First-principles data

ScSrP in P4/nmm, S at the P position, 1 of 8 replaced / HSE / energy of substitution: -0.5 eV